First-principles data

Q: What does r2SCAN give for Ba4Hf3TaO12 (space group Im-3m, #229)?
A: The shear modulus is 98 GPa and the Young's modulus is 249 GPa.

Task: estimate the r2SCAN result for NaLiSi2 (space group C2/c).
Answer: shear modulus 14 GPa and Young's modulus 36 GPa

Task: estimate the r2SCAN result for Y3InN3 (space group P4/mmm, #123).
Answer: shear modulus 81 GPa and Young's modulus 193 GPa

Task: estimate the r2SCAN+rVV10 result for Rb2SnTe4 (space group P21/c, #14).
Answer: shear modulus 3 GPa and Young's modulus 10 GPa

Task: estimate the r2SCAN+rVV10 result for CsInSb4 (space group Fdd2, #43).
Answer: shear modulus 13 GPa and Young's modulus 35 GPa

Task: estimate the r2SCAN result for KTaSb2O6 (space group Pmm2, #25).
Answer: shear modulus 29 GPa and Young's modulus 74 GPa

Q: What does r2SCAN give for GaAl6Sb7 (space group R3m, #160)?
A: The shear modulus is 33 GPa and the Young's modulus is 82 GPa.

Task: estimate the r2SCAN+rVV10 result for MgInGaTe2Se2 (space group C2, #5).
Answer: shear modulus 17 GPa and Young's modulus 44 GPa